Computed values

| Formula | Symmetry | Case | Theory | Remark | Isotropic hyperfine parameter a(⁶⁹Ga) [MHz] | ⁶⁹Ga anisotropic hyperfine parameter b (A∥ = a + 2b) [MHz] |
|---|---|---|---|---|---|---|
| wurtzite GaN | P63mc | Ag on Ga's site, charge 0, spin 1, about Cs symmetry, nucleus: Ga with 4 N at 1.93 to 1.95 Å, 1.93 Å from the atom with the most spin, mean of 2 alike | r²SCAN on HSE06 geometries | the isotropic part lacks core polarization; in a test radical the isotropic part was over 25% off the all-electron value | -36.1 | -0.53 |
| β-Ga2O3 | C2/m | Zn on Ga's site next to a vacancy of O, charge 0, spin 1/2, on the O site with 3 Ga at a mean 1.91 Å and the Ga site with 6 O at a mean 2.00 Å, about C1 symmetry, nucleus: Ga with 3 O at 1.84 to 1.88 Å, with the most spin | r²SCAN on HSE06 geometries | this charge is never the stable one; the isotropic part lacks core polarization; in a test radical the isotropic part was over 25% off the all-electron value | 2446 | 75.3 |
| zinc-blende GaAs | F-43m | Os on Ga's site, charge 0, spin 1/2, about C3v symmetry, nucleus: Ga with 4 As at 2.45 Å, 7.96 Å from the atom with the most spin, mean of 3 alike | HSE06 | sensitive to the k-mesh; rough, as it's sensitive to the k-mesh; the isotropic part lacks core polarization | 28.6 | 0.91 |
| gallium phosphide | - | pair made of an interstitial H atom and N at the P position, charge 0, spin 1/2, about C3v symmetry, nucleus: Ga with 4 P at 2.35 to 2.36 Å, 3.7 Å from the atom with the most spin, mean of 3 alike | DD-PBE0 on HSE06 geometries | the isotropic part lacks core polarization | 117 | 4.98 |